Simulation summary

[HSE06] hexagonal La₂O₃, V_La-mediated Ti_La diffusion, path: the lowest for long-range travel within one plane, charge -2 (remark: not checked against measurements): migration energy = 1.94 eV, activation volume for migration (positive when the barrier increases with pressure) = 16.9 Å^3, strain derivative of the migration barrier for biaxial strain in the (001) plane (tensile positive) = -134 meV/%, lowest (signed) strain coefficient of the migration energy among orientations, under uniaxial tension along [100] = -122 meV/%, maximum strain derivative of the migration barrier over orientations, uniaxial stress along [100] (tensile strain positive) = 152 meV/%
[r2SCAN] baddeleyite-type HfO₂, migration of the chromium interstitial, path: the lowest for long-range travel along one line, charge +3 (remark: a rival form or path lies close; the supercell may bias an open shell's anisotropy; not checked against measurements): lowest eigenvalue of the saddle-point elastic dipole tensor relative to the orientation-averaged ground state (positive for lattice expansion) = 2.1 eV, intermediate principal value of the saddle-point elastic dipole tensor relative to the orientation-averaged ground state (positive = expansive) = 14.3 eV, largest principal value of the saddle-point elastic dipole tensor relative to the orientationally averaged ground-state dipole tensor (positive for lattice expansion) = 23.0 eV
[scalar-relativistic MP2] free pair of neutral aluminum and selenium atoms, lowest electronic state found, head-on collision, vs. center-of-mass energy (remark: not checked against measurements): apsis of the collision at 1000 eV = 0.4815 Å, apsis of the collision at 3000 eV = 0.3173 Å
[rev-vdW-DF2 on r2SCAN+rVV10 geometries] one He atom on free-standing monolayer h-BN with a four-atom hole (one N and its three neighbours) whose 6 rim atoms are replaced by O (remark: r2SCAN+rVV10 missed its lab check on the few such cases measured; partly strain, at r2SCAN+rVV10's lattice constant): permeation TS energy (gas-phase reference) = 0.133 eV, Ea for membrane permeation (from the physisorbed state) = 0.158 eV
[HSE06 on r2SCAN geometries] amorphous In-Ga oxide (In:Ga = 1:1), O atom (bonded to 1 In and 2 Ga; to 2 In and 2 Ga without the defect; 3.51 Å from the defect) at interstitial H (charge -1; as H on metal; nearest metals Ga at 1.7 Å, Ga at 2.2 Å, In at 2.3 Å, In at 2.9 Å and Ga at 3.1 Å) (remark: such values missed their lab check; a learned potential made the glass; usually not the lowest form at this charge; includes a lasting rearrangement of the glass): C_Q (e²qQ/h) of ¹⁷O = 4.97 MHz
[ωB97M-V//ωB97X-D3(BJ)] gaseous Ta(NEt)H3, name: (ethylimido)trihydridotantalum: N 2p character of the orbital vacated on vertical ionization = 54 %, Ta 5d character of the orbital vacated on vertical ionization = 23 %, H 1s character of the orbital vacated on vertical ionization = 15 %, C 2p character of the orbital vacated on vertical ionization = 5 %, r_rms of the orbital vacated on vertical ionisation = 1.5 Å
[RPBE on rescaled rev-vdW-DF2 geometries] single O_Si defect 4.4 Å beneath the Si-terminated (111) surface of C54-TiSi₂, oxygen atom shifts off its nominal site on relaxing, crystal axes a < b < c (remark: the same calculation in rev-vdW-DF2 missed its lab check on pure metals; the clean surface is partly reconstructed): O-for-Si substitutional energy with μ(O) = E(H₂O, gas) − E(H₂, gas) and μ(Si) = E(solid Si) per atom = 2.03 eV
[ωB97M(2)//PBE0-D3(BJ)] gas-phase reaction SiH3(iPr) → SiH2 + C3H8: ΔH(298 K) of reaction = 219.1 kJ mol⁻¹
[scalar-relativistic Hartree-Fock] free pair of neutral germanium and bismuth atoms, lowest electronic state found, relative to the separated-atom limit (remark: not checked against measurements): interaction potential at an internuclear distance of 0.35 Å = 9182.4 eV, interaction potential at an internuclear distance of 0.4 Å = 6348.6 eV, interaction potential at an internuclear distance of 0.45 Å = 4495.0 eV, interaction potential at an internuclear distance of 0.5 Å = 3208.8 eV, interaction potential at an internuclear distance of 0.6 Å = 1712.0 eV, interaction potential at an internuclear distance of 0.7 Å = 989.4 eV
[PBEsol on rescaled r2SCAN geometries] Ru [P6₃/mmc], self-supporting film (orientation (101̄0), thickness 2.35 nm), 20 atomic layers thick, outermost Ru layer on each side 0.78 Å from the subsurface layer before relaxation (remark: this method missed its lab check on elements' work functions): work function = 4.90 eV
[harmonic transition-state theory on r2SCAN+rVV10//rev-vdW-DF2] elementary step CH₂CH* → CH₂C* + H* on β-Mo₂N(001) (Mo/N termination) (remark: the same calculation in rev-vdW-DF2 missed its lab check on barriers): lg(k_fwd/s⁻¹) at 200 °C = 12.3, lg(k_fwd/s⁻¹) at 300 °C = 12.4, lg(k_fwd/s⁻¹) at 400 °C = 12.4, log10 of the backward rate constant in site⁻¹ s⁻¹ at 300 °C and unit coverages = 6.9
[transition-state theory on r2SCAN+rVV10] otherwise H-covered 4H-SiC(0001) with bilayer steps, reaction SiCl2(g) + CH3* → CH2(SiHCl2)* (insertion in a surface bond) at a surface C atom at a step's edge, a neighbouring C bears H, 2.62 nm² cell (remark: not checked against measurements): log10 r (r in s⁻¹ per free site), from the gas phase at 1 Torr and 1100 °C = -3.6, log10 r (r in s⁻¹ per free site), from the gas phase at 1 Torr and 1350 °C = -2.7, log10 r (r in s⁻¹ per free site), from the gas phase at 1 Torr and 1600 °C = -2.0, base-10 logarithm of the rate constant (s⁻¹) at 1100 °C, with the adsorbed state as the initial state = 5.7, base-10 logarithm of the rate constant (s⁻¹) at 1350 °C, with the adsorbed state as the initial state = 6.7, base-10 logarithm of the rate constant (s⁻¹) at 1600 °C, with the adsorbed state as the initial state = 7.5
[CCSD(T)//ωB97X-D3(BJ)] gas-phase dissociation SnMeBr3 → SnMeBr2 + Br (remark: not checked against measurements): bond dissociation energy (BDE) at 0 K = 3.21 eV
[transition-state theory on rev-vdW-DF2//r2SCAN+rVV10 (no better than guessing on published processes)] clean Ru(0001) compared with amorphous SiO₂ with an OH density of 4.1 nm⁻², initial uptake of tetrakis(dimethylamido)titanium after the inhibitor bis(dimethylamino)dimethylsilane (100 Pa; a full layer wherever it stays), precursor partial pressure 10 Pa (remark: this method missed its lab check on sticking probabilities; first steps on ideal surfaces, not a film's selectivity; one patch of a glass that a learned potential made; the slab has a lower form; this approach missed its lab check on selectivity; uptake on Ru(0001) may be too high; uptake on SiO2 may be too high): log10 of the relative uptake rate on Ru(0001) versus SiO₂ at 150 °C = -10.8, log10 of the relative uptake rate on Ru(0001) versus SiO₂ at 250 °C = -9.3
[PBEsol] Al₀.₈₃Sc₀.₁₇N (wurtzite), In content 2.08% of cation sites, fully relaxed, single Al₃₉Sc₈InN₄₈ SQS, single domain (remark: the same calculation in r2SCAN+rVV10 missed its lab check): piezoelectric coefficient d33 = 11.7 pm/V, piezoelectric coefficient d31 = -4.6 pm/V, piezoelectric coefficient d15 = -3.3 pm/V, effective piezoelectric coefficient d33,f of a clamped film along c = 7.44 pm/V
[rev-vdW-DF2] the reaction AlBrCl2* → AlBrCl* + Cl* on Al-terminated Al3Ta(110): TS Al···Cl distance (bond cleavage) = 5.19 Å, ν‡ (magnitude of the imaginary frequency, fixed slab) = 20 cm^-1, Bader charge on the adsorbate in the transition state (net) = -1.23 e, ZPE(TS) − ZPE(reactant state) = -0.01 eV